oxygen interstitial near the heterointerface of an amorphous HfO2 film on amorphous InGaZn4O7, 0.5 Å into the amorphous InGaZn4O7 from interface 1, bonded to 1 Ga + 1 Hf + 1 O at charge 0, bonded to 1 Ga + 1 Hf + 2 Zn at charge -2; HISS (remark: one site in one model; the glass itself may hold the carrier; the same calculation in HSE06 missed its lab check); defect level (0/-2) above EV of a-InGaZn4O7 2.55 eV